Formula & Space group & System & Theory & Remark & Computed energy gap [eV] & experimental value \\
\hline
ScAuCu & P4/mmm, no. 123 & - & HISS & - & 0.0 & - \\
S (sulphur) & P3_221, no. 154 & +1.5% uniaxial strain along [0001], other dimensions held & rVV10 & doubtful: it relaxed to a cell whose proportions differ from the given one's by over 8% & 1.6 & unstrained S (orthorhombic, Fddd): band gap 2.6 eV \\